1. Se-Ge-As-Si glass (28 at.% Ge, 18 at.% As and 11 at.% Si, balance Se): r²SCAN+D3 (remark: a learned potential made the glass) E_form -0.125 eV per atom
2. S-As-Sb glass (36 at.% As and 11 at.% Sb, balance S): r²SCAN+D3 (remark: a learned potential made the glass) E_form -0.084 eV per atom
3. Se-S-Ge-Si-As glass (24.3 at.% S, 23 at.% Ge, 16 at.% Si and 7 at.% As, balance Se): r²SCAN+D3 (remark: a learned potential made the glass) E_form -0.290 eV per atom
4. amorphous Si48Y36Ta16 oxide: r2SCAN (remark: a learned potential made the glass) E_form -3.235 eV per atom